Calculated properties

Calculations on a Pca2_1 Hf₀.₅Zr₀.₅O₂ (010) slab in vacuum (6 cation layers) (polar axis c, Hf and Zr in alternate planes, with 1 H2O taken up on each face per 27 Å² cell) with PBEsol on r2SCAN+rVV10 geometries (remark: the same calculation in r2SCAN+rVV10 missed its lab check; the bare film is only metastable) yield an energy of adsorption on the initially bare film, per H₂O (negative when energetically favoured) of -1.828 eV.